| crystal | symmetry | method | energy of formation [eV per atom] |
|---|---|---|---|
| Pt5FeLi4 | P-6m2 | DFT (r2SCAN) | -0.53 |